First-principles data

DFT (r2SCAN) run on tetragonal BaSm2Sc2O7 (space group P42/mnm) finished: n(O 2p) per atom summed over filled states = 5.0, band center ε_2p − E_VBM of occupied O states = -1.53 eV